Computed values

Formula  Symmetry  Functional  Result
monoclinic ScGa2AlO6  C2/c  DFT (r2SCAN)  shear modulus of elasticity 83.6 GPa; modulus of elasticity in tension 218 GPa; ν 0.30; density ρ 4.75 g/cm^3; bulk modulus of elasticity 181 GPa; A^U 0.64
triclinic C10H5ClF2N2OS  P-1  r²SCAN+rVV10  average volume of fluorine atoms by Bader partitioning 15.4 Å3
trigonal RaPt2O6  P-31m  DFT (r2SCAN)  PDOS(EF) of radium 6d orbitals per eV per atom of Ra 0.010; PDOS(EF) of platinum 5d orbitals per eV per atom of Pt 0.14; PDOS(EF) of oxygen 2p orbitals per eV per atom of O 0.079
Sr3BiO3Cl3  Pnma  r²SCAN shifted to the HSE06 gap  refractive index in the long-wavelength limit 1.82; electronic dielectric constant 3.33; n(589 nm) 1.86; birefringence Δn at long wavelengths 0.020; optical birefringence at 589 nm 0.023; constringence 34
MnRuRhSn  F-43m  DFT (r2SCAN)  size of the spin moment per manganese atom with spin-orbit interaction included 3.95 μB; size of the spin moment per rhodium atom with spin-orbit interaction included 0.18 μB
hexagonal SrAgSb  P63/mmc  r²SCAN+rVV10  electron DOS mass mde 1.0 m_0; Nc at room temperature 2.5e+19 cm^-3; energy of the next conduction band above the lowest one 0.38 eV; effective mass of holes 0.15 m_0; hole DOS mass mdh 0.28 m_0; hole effective density of states (Nv) at room temperature 3.8e+18 cm^-3
orthorhombic BaSr5In6  Cmmm  DFT (r2SCAN)  PDOS(EF) of barium 5d orbitals per eV per atom of Ba 0.49; PDOS(EF) of strontium 4d orbitals per eV per atom of Sr 0.35; PDOS(EF) of indium 5s orbitals per eV per atom of In 0.046; PDOS(EF) of indium 5p orbitals per eV per atom of In 0.54
rhombohedral ThTcCl  R-3m  r²SCAN+rVV10  theoretical SOC-corrected band gap 0.00 eV
monoclinic InSbTe2  P21/m  r²SCAN+rVV10  PDOS(EF) of indium 5s orbitals per eV per atom of In 0.085; PDOS(EF) of indium 5p orbitals per eV per atom of In 0.044; PDOS(EF) of antimony 5s orbitals per eV per atom of Sb 0.016; PDOS(EF) of antimony 5p orbitals per eV per atom of Sb 0.17; PDOS(EF) of tellurium 5s orbitals per eV per atom of Te 0.008; PDOS(EF) of tellurium 5p orbitals per eV per atom of Te 0.10
tetragonal V2Ni9Cu  P4/mmm  DFT (r2SCAN)  maximum ρλ over the transport axes 30.7 ×10⁻¹⁶ Ω m²; degree of spin polarization of the current -11 %
monoclinic Ca2GaMoO6  P21/c  r²SCAN+U  hole effective density of states (Nv) at room temperature 5.7e+20 cm^-3; energy separation to the next valence band of the same spin 0.00 eV; absolute energy difference between the majority- and minority-spin VBMs 1.76 eV
Sr2MgZn3Ga4  P-4m2  DFT (r2SCAN)  spectral width of the hyperbolic regime 0.00 eV; mean ε2 over 800–2500 nm (interband only, no Drude term) 23
hexagonal Ca2AgAl3  P63/mmc  DFT (r2SCAN)  PDOS(EF) of calcium 3d orbitals per eV per atom of Ca 0.31; PDOS(EF) of silver 4d orbitals per eV per atom of Ag 0.057; PDOS(EF) of aluminum 3p orbitals per eV per atom of Al 0.25
KCdZnCl5  C2/c  r²SCAN+rVV10  first-neighbor distance r(Zn–Cl) 2.26 Å; first-neighbor distance r(Cd–Cl) 2.50 Å; first-neighbor distance r(K–Cl) 3.06 Å
tetragonal Cr3GeN  P-421m  DFT (r2SCAN)  ε′(633 nm) 4.4; ε2 at 633 nm 17
YCoRuP2  I-4m2  DFT (r2SCAN)  n(Y 4d) per atom summed over filled states 2.3; Y 4d-band center vs. EF (occupied states) -3.57 eV; n(Co 3d) per atom summed over filled states 8.0; Co 3d-band center vs. EF (occupied states) -2.25 eV; n(Ru 4d) per atom summed over filled states 7.5; Ru 4d-band center vs. EF (occupied states) -3.54 eV